{"compound": "SnPtS2Te2", "space_group": "P3m1", "system": "+2% biaxial strain in the (0001) plane", "method": "r2SCAN+D3(BJ)", "out-of-plane strain ε_⊥ for the (0001) orientation [%]": -4.085}
{"compound": "NbW₂Si₆", "space_group": "Fmmm, no. 69", "method": "PET-OMAD-S (machine-learned potential)", "VRH shear modulus G [GPa]": 148.0, "Hill Young's modulus E_H [GPa]": 354.6, "ν_VRH": 0.198, "polycrystalline longitudinal sound velocity [km/s]": 6.811, "polycrystalline shear wave velocity [km/s]": 4.181, "Θ_D (elastic) [K]": 574.0}
{"compound": "Ta₂Hf₂CN₂", "space_group": "Imm2, no. 44", "method": "DFT (r2SCAN)", "formation energy per atom [eV atom⁻¹]": -1.16}
{"compound": "NbScP₂", "space_group": "R3̄m, no. 166", "method": "TM", "volume [A^3/atom]": 16.9}
{"compound": "InRh₂Y₃", "space_group": "P4/mmm, no. 123", "method": "DFT (PBEsol)", "remark": "without LO-TO splitting", "highest phonon wavenumber at q = 0 (without LO–TO splitting) [cm⁻¹]": 194}
{"compound": "Sn₂Ge₂Se₂STe", "space_group": "Pm, no. 6", "method": "rev-vdW-DF2", "CBM effective mass [m_e]": 0.33}
{"compound": "Al₂GaPAs₂", "space_group": "I4̄m2, no. 119", "method": "HSE06@PBE", "theoretical smallest direct gap [eV]": 2.156}
{"compound": "hexagonal lanthanum sesquioxide", "system": "[11̄00], [0001] shear strain component = +1.8%", "method": "DFT (PBEsol)", "lowest zone-center optical phonon frequency (negative if imaginary) [cm⁻¹]": 103.8, "lattice thermal conductivity (κ_xx + κ_yy + κ_zz)/3 at 300 K [W/(m·K)]": 3.853, "300 K lattice thermal conductivity (LTC) transverse to the c axis [W/(m·K)]": 3.895, "κ_L along the c axis at 300 K [W/(m·K)]": 3.770, "average lattice thermal conductivity of the isotopically pure crystal at 300 K [W/(m·K)]": 3.854}
{"compound": "argyrodite Li₆PO₅Cl", "method": "DFT (r2SCAN)", "lowest zone-center optical phonon frequency (negative if imaginary) [cm⁻¹]": -99.11, "mean electronic dielectric constant ε_∞": 2.593, "long-wavelength refractive index n_∞ averaged over polarisation directions": 1.610, "extraordinary minus ordinary refractive index": 0.000}
{"compound": "graphite (carbon)", "space_group": "P6₃/mmc, no. 194", "method": "r2SCAN+rVV10", "remark": "without LO-TO splitting", "highest phonon wavenumber at q = 0 (without LO–TO splitting) [cm⁻¹]": 1610, "expt.": "highest zone-centre phonon = 1588 cm⁻¹ (hexagonal graphite, 298 K, E1u mode, infrared-active, infrared reflectance)"}
{"compound": "EuCoGe3", "space_group": "I4mm", "method": "N12", "near-Fermi-level density of states (DOS, window half-width ≈ 0.2 eV) [states/eV per atom]": 0.709, "spin polarisation near the Fermi level [%]": 52.66, "maximum atom-resolved spin moment [Bohr magnetons]": 6.513}
{"compound": "NiAu₂Ba", "space_group": "R3̄m, no. 166", "method": "hybrid DFT (HSE06)", "remark": "without LO-TO splitting", "highest phonon wavenumber at q = 0 (without LO–TO splitting) [cm⁻¹]": 186}